{"compound": "Lu-doped tetragonal (P42/nmc) HfO2 with Lu on 6.25% of cation sites and compensating vacancies on 1.56% of O sites", "system": "lattice-matched to the polar phase's (111) plane under -2% biaxial strain, own minimum-energy orientation, cation disorder from a single Hf30Lu2O63 SQS", "method": "DFT-LDA", "remark": "the same calculation in r2SCAN+rVV10 missed its lab check; the tetragonal cell is distorted, and is tetragonal only on average", "ΔE relative to the polar Pca2_1 film [meV per formula unit]": 14.4}
{"compound": "polar orthorhombic Hf0.5Zr0.5O2 (space group 29) with cation-site Y at 12.5% and compensating O vacancies on 3.12% of the O sublattice", "system": "lattice-matched to the polar phase's (111) plane under +2% biaxial strain, own minimum-energy orientation, cation disorder from a single Hf14Zr14Y4O62 SQS", "method": "r²SCAN+rVV10", "remark": "not checked against measurements; the polar phase is strongly distorted; the best-oriented polar phase is strongly distorted", "ΔE relative to the polar Pca2_1 film [meV per formula unit]": 0.0}
{"compound": "monoclinic (P21/c) HfO2 with In on 6.25% of the cation sites and compensating vacancies on 1.56% of the O sites", "system": "clamped to the polar phase's (111) plane at 0% biaxial strain, in its own lowest orientation, one quasi-random Hf30In2O63 cell", "method": "HSE06 on r²SCAN+rVV10 geometries", "remark": "not checked against measurements; the monoclinic phase is strongly distorted", "ΔE relative to the polar Pca2_1 film [meV per formula unit]": 4.3}
{"compound": "antipolar orthorhombic (Pbca) HfO2 with Ba on 6.25% of the cation sites and compensating vacancies on 3.12% of the O sites", "system": "clamped to the polar phase's (001) plane at 0% biaxial strain, in its own lowest orientation, one quasi-random Hf30Ba2O62 cell", "method": "DFT-LDA", "remark": "not checked against measurements", "ΔE relative to the polar Pca2_1 film [meV per formula unit]": -24.4}
{"compound": "Sc-doped tetragonal (P42/nmc) HfO2 with Sc on 6.25% of cation sites and compensating vacancies on 1.56% of O sites", "system": "lattice-matched to the polar phase's (111) plane under +2% biaxial strain, own minimum-energy orientation, cation disorder from a single Hf30Sc2O63 SQS", "method": "GGA-PBEsol", "remark": "the same calculation in r2SCAN+rVV10 missed its lab check; the tetragonal cell is distorted, and is tetragonal only on average", "ΔE relative to the polar Pca2_1 film [meV per formula unit]": 21.8}
{"compound": "(La, Ta) co-doped monoclinic HfO2 (P21/c) with 6.25% La and 6.25% Ta on the cation sites", "system": "lattice-matched to the polar phase's (001) plane under 0% biaxial strain, own minimum-energy orientation, cation disorder from a single Hf28La2Ta2O64 SQS", "method": "GGA-PBEsol", "remark": "not checked against measurements", "ΔE relative to the polar Pca2_1 film [meV per formula unit]": -34.6}
{"compound": "Sr-doped monoclinic Hf0.5Zr0.5O2 (P21/c) with Sr on 3.12% of cation sites and charge-compensating vacancies on 1.56% of O sites", "system": "lattice-matched to the polar phase's (111) plane under +1% biaxial strain, own minimum-energy orientation, cation disorder from a single Zr16Hf15SrO63 SQS", "method": "r2SCAN meta-GGA", "remark": "not checked against measurements", "ΔE relative to the polar Pca2_1 film [meV per formula unit]": 27.6}
{"compound": "antipolar orthorhombic (Pbca) HfO2 with uncompensated vacancies on 3.12% of the O sites", "system": "clamped to the polar phase's (001) plane at -2% biaxial strain, in its own lowest orientation, Hf32O62 cell", "method": "r²SCAN+rVV10", "remark": "not checked against measurements", "ΔE relative to the polar Pca2_1 film [meV per formula unit]": -45.9}
{"compound": "polar orthorhombic ZrO2 (space group Pca2₁)", "system": "in-plane lattice fixed to the polar phase's (011) plane at -3% biaxial strain, most stable orientation of this phase", "method": "HSE06 on r²SCAN+rVV10 geometries", "remark": "not checked against measurements", "ΔE relative to the polar Pca2_1 film [meV per formula unit]": 0.0}
{"compound": "polar orthorhombic Hf0.5Zr0.5O2 (S.G. 29, Pca21), 3.12% O site vacancies, uncompensated", "system": "lattice-matched to the polar phase's (111) plane under +2% biaxial strain, own minimum-energy orientation, cation disorder from a single Hf16Zr16O62 SQS", "method": "DFT-LDA", "remark": "not checked against measurements", "ΔE relative to the polar Pca2_1 film [meV per formula unit]": 0.0}
{"compound": "polar orthorhombic Hf0.5Zr0.5O2 (space group 29) with cation-site Lu at 6.25% and compensating O vacancies on 1.56% of the O sublattice", "system": "lattice-matched to the polar phase's (001) plane under 0% biaxial strain, own minimum-energy orientation, cation disorder from a single Hf15Zr15Lu2O63 SQS", "method": "GGA-PBEsol", "remark": "not checked against measurements", "ΔE relative to the polar Pca2_1 film [meV per formula unit]": 0.0}
{"compound": "polar orthorhombic (Pca21) ZrO2 with La on 6.25% of the cation sites and Ta on 6.25% of the cation sites", "system": "clamped to the polar phase's (001) plane at -2% biaxial strain, in its own lowest orientation, one quasi-random Zr28La2Ta2O64 cell", "method": "GGA-PBEsol", "remark": "not checked against measurements", "ΔE relative to the polar Pca2_1 film [meV per formula unit]": -21.2}
{"compound": "antipolar o-ZrO2 (Pbca) with Ce substituted at 6.25% of the cation sites", "system": "lattice-matched to the polar phase's (001) plane under +3% biaxial strain, own minimum-energy orientation, cation disorder from a single Zr30Ce2O64 SQS", "method": "r²SCAN+rVV10", "remark": "not checked against measurements", "ΔE relative to the polar Pca2_1 film [meV per formula unit]": -16.3}
{"compound": "polar orthorhombic HfO2 (space group 29) with cation-site Gd at 6.25% and compensating O vacancies on 1.56% of the O sublattice", "system": "lattice-matched to the polar phase's (001) plane under -3% biaxial strain, own minimum-energy orientation, cation disorder from a single Hf30Gd2O63 SQS", "method": "GGA-PBEsol", "remark": "not checked against measurements", "ΔE relative to the polar Pca2_1 film [meV per formula unit]": -59.8}
{"compound": "monoclinic (P21/c) HfO2 with Ti on 6.25% of the cation sites", "system": "clamped to the polar phase's (001) plane at +2% biaxial strain, in its own lowest orientation, one quasi-random Hf30Ti2O64 cell", "method": "r²SCAN+rVV10", "remark": "not checked against measurements", "ΔE relative to the polar Pca2_1 film [meV per formula unit]": -76.6}
{"compound": "Al-doped tetragonal (P42/nmc) ZrO2 with Al on 12.5% of cation sites and compensating vacancies on 3.12% of O sites", "system": "lattice-matched to the polar phase's (111) plane under +2% biaxial strain, own minimum-energy orientation, cation disorder from a single Zr28Al4O62 SQS", "method": "HSE06 on r²SCAN+rVV10 geometries", "remark": "the same calculation in r2SCAN+rVV10 missed its lab check; the polar phase is strongly distorted; the tetragonal cell is distorted, and is tetragonal only on average", "ΔE relative to the polar Pca2_1 film [meV per formula unit]": -15.4}
{"compound": "antipolar Pbca phase of ZrO2 with La substituted on 12.5% of the cation sites and 3.12% of the O sites vacant for charge compensation", "system": "lattice-matched to the polar phase's (001) plane under 0% biaxial strain, own minimum-energy orientation, cation disorder from a single Zr28La4O62 SQS", "method": "r2SCAN meta-GGA", "remark": "not checked against measurements; the polar phase is strongly distorted", "ΔE relative to the polar Pca2_1 film [meV per formula unit]": 3.9}
{"compound": "antipolar Pbca phase of Hf0.5Zr0.5O2 with Ba substituted on 3.12% of the cation sites and 1.56% of the O sites vacant for charge compensation", "system": "lattice-matched to the polar phase's (001) plane under -3% biaxial strain, own minimum-energy orientation, cation disorder from a single Zr16Hf15BaO63 SQS", "method": "GGA-PBEsol", "remark": "not checked against measurements", "ΔE relative to the polar Pca2_1 film [meV per formula unit]": -82.5}
{"compound": "Pca2₁ HfO2 with 6.25% Sn on the cation sites", "system": "lattice-matched to the polar phase's (111) plane under 0% biaxial strain, own minimum-energy orientation, cation disorder from a single Hf30Sn2O64 SQS", "method": "DFT-LDA", "remark": "not checked against measurements", "ΔE relative to the polar Pca2_1 film [meV per formula unit]": 0.0}
{"compound": "Ga-doped tetragonal (P42/nmc) ZrO2 with Ga on 6.25% of cation sites and compensating vacancies on 1.56% of O sites", "system": "lattice-matched to the polar phase's (001) plane under 0% biaxial strain, own minimum-energy orientation, cation disorder from a single Zr30Ga2O63 SQS", "method": "GGA-PBEsol", "remark": "the same calculation in r2SCAN+rVV10 missed its lab check", "ΔE relative to the polar Pca2_1 film [meV per formula unit]": 1.5}
{"compound": "HfO2 with the monoclinic P21/c structure and 12.5% cationic substitution by Ti", "system": "lattice-matched to the polar phase's (001) plane under 0% biaxial strain, own minimum-energy orientation, cation disorder from a single Hf28Ti4O64 SQS", "method": "HSE06 on r²SCAN+rVV10 geometries", "remark": "not checked against measurements", "ΔE relative to the polar Pca2_1 film [meV per formula unit]": -62.3}
{"compound": "Zn-doped tetragonal (P42/nmc) ZrO2 with Zn on 3.12% of cation sites and compensating vacancies on 1.56% of O sites", "system": "lattice-matched to the polar phase's (111) plane under 0% biaxial strain, own minimum-energy orientation, cation disorder from a single Zr31ZnO63 SQS", "method": "DFT-LDA", "remark": "the same calculation in r2SCAN+rVV10 missed its lab check", "ΔE relative to the polar Pca2_1 film [meV per formula unit]": -2.5}
{"compound": "Gd-doped tetragonal (P42/nmc) HfO2 with Gd on 12.5% of cation sites and compensating vacancies on 3.12% of O sites", "system": "lattice-matched to the polar phase's (111) plane under -2% biaxial strain, own minimum-energy orientation, cation disorder from a single Hf28Gd4O62 SQS", "method": "DFT-LDA", "remark": "the same calculation in r2SCAN+rVV10 missed its lab check; the tetragonal cell is distorted, and is tetragonal only on average", "ΔE relative to the polar Pca2_1 film [meV per formula unit]": -36.7}
{"compound": "polar orthorhombic Hf0.5Zr0.5O2 (space group 29) with cation-site Be at 3.12% and compensating O vacancies on 1.56% of the O sublattice", "system": "lattice-matched to the polar phase's (111) plane under 0% biaxial strain, own minimum-energy orientation, cation disorder from a single Zr16Hf15BeO63 SQS", "method": "GGA-PBEsol", "remark": "not checked against measurements", "ΔE relative to the polar Pca2_1 film [meV per formula unit]": 0.0}
{"compound": "polar orthorhombic (Pca21) HfO2 with Nd on 6.25% of the cation sites and compensating vacancies on 1.56% of the O sites", "system": "clamped to the polar phase's (111) plane at 0% biaxial strain, in its own lowest orientation, one quasi-random Hf30Nd2O63 cell", "method": "DFT-LDA", "remark": "not checked against measurements", "ΔE relative to the polar Pca2_1 film [meV per formula unit]": 0.0}
{"compound": "tetragonal (P42/nmc) ZrO2 with Be on 3.12% of the cation sites and compensating vacancies on 1.56% of the O sites", "system": "clamped to the polar phase's (111) plane at +2% biaxial strain, in its own lowest orientation, one quasi-random Zr31BeO63 cell", "method": "r2SCAN meta-GGA", "remark": "the same calculation in r2SCAN+rVV10 missed its lab check; the tetragonal cell is distorted, and is tetragonal only on average", "ΔE relative to the polar Pca2_1 film [meV per formula unit]": -10.7}
{"compound": "polar orthorhombic Hf0.5Zr0.5O2 (S.G. 29, Pca21), 1.56% O site vacancies, uncompensated", "system": "lattice-matched to the polar phase's (001) plane under +2% biaxial strain, own minimum-energy orientation, cation disorder from a single Hf16Zr16O63 SQS", "method": "r²SCAN+rVV10", "remark": "not checked against measurements", "ΔE relative to the polar Pca2_1 film [meV per formula unit]": -9.7}
{"compound": "Sc-doped tetragonal (P42/nmc) HfO2 with Sc on 12.5% of cation sites and compensating vacancies on 3.12% of O sites", "system": "lattice-matched to the polar phase's (111) plane under +2% biaxial strain, own minimum-energy orientation, cation disorder from a single Hf28Sc4O62 SQS", "method": "r²SCAN+rVV10", "remark": "this method missed its lab check; the tetragonal cell is distorted, and is tetragonal only on average", "ΔE relative to the polar Pca2_1 film [meV per formula unit]": -6.8}
{"compound": "antipolar o-ZrO2 (Pbca) with Ce substituted at 12.5% of the cation sites", "system": "lattice-matched to the polar phase's (111) plane under -2% biaxial strain, own minimum-energy orientation, cation disorder from a single Zr28Ce4O64 SQS", "method": "GGA-PBEsol", "remark": "not checked against measurements", "ΔE relative to the polar Pca2_1 film [meV per formula unit]": -6.6}
{"compound": "antipolar Pbca phase of HfO2 with La substituted on 6.25% of the cation sites and 1.56% of the O sites vacant for charge compensation", "system": "lattice-matched to the polar phase's (111) plane under -2% biaxial strain, own minimum-energy orientation, cation disorder from a single Hf30La2O63 SQS", "method": "r2SCAN meta-GGA", "remark": "not checked against measurements", "ΔE relative to the polar Pca2_1 film [meV per formula unit]": -4.0}
{"compound": "antipolar o-HfO2 (Pbca) with Ce substituted at 12.5% of the cation sites", "system": "lattice-matched to the polar phase's (001) plane under +2% biaxial strain, own minimum-energy orientation, cation disorder from a single Hf28Ce4O64 SQS", "method": "GGA-PBEsol", "remark": "not checked against measurements", "ΔE relative to the polar Pca2_1 film [meV per formula unit]": -12.4}
{"compound": "Pca2₁ ZrO2 with 12.5% Ti on the cation sites", "system": "lattice-matched to the polar phase's (111) plane under -2% biaxial strain, own minimum-energy orientation, cation disorder from a single Zr28Ti4O64 SQS", "method": "r²SCAN+rVV10", "remark": "not checked against measurements", "ΔE relative to the polar Pca2_1 film [meV per formula unit]": -0.4}